Simulation summary

compound, space group, functional, formation energy [eV per atom]
Hf3Ta2NbC6, P-3m1, DFT-PBEsol, -0.87